## MnGe₂ (I4/mcm, no. 140)
r²SCAN results
interband ε2 (3 eV): 25
interband ε2 (5 eV): 13

## Y₄CuAl₃ (P4/mmm, no. 123)
r²SCAN results
absorption of a small sphere in water (400 to 700 nm): 14 μm²/μm³
absorption of a small sphere in water (700 to 1350 nm): 4.6 μm²/μm³

## Nb₂Mn₃Pt (R-3m, no. 166)
r²SCAN results
largest spin moment within a sphere: 3.27 μB

## NaGaO₂ (R-3m, no. 166)
r²SCAN results
mean electron mass: 0.33 m_e

## IrBiSb (P2₁/c, no. 14)
r²SCAN results
sunlight absorbed by an opaque piece: 48 %
daylight through a 10 nm film: 19 %
width of hyperbolic range: 0.00 eV
mean interband ε2 from 800 to 2500 nm: 26

## ScZn₁₁Ga (C2/m, no. 12)
r²SCAN results
nearest neighbours (Zn–Zn): 2.52 Å
nearest neighbours (Zn–Ga): 2.56 Å
nearest neighbours (Sc–Zn): 3.06 Å

## Sc₂CrGa₃ (P6₃/mmc, no. 194)
r²SCAN results
site moments (Sc): -0.04 μB
site moments (Cr): 2.98 μB
site moments (Ga): -0.03 μB

## MnCu₁₅Au₄ (P4/mmm, no. 123)
r²SCAN results
mean Bader basin volume (Mn): 11.2 Å³
mean Bader basin volume (Cu): 11.6 Å³
mean Bader basin volume (Au): 18.1 Å³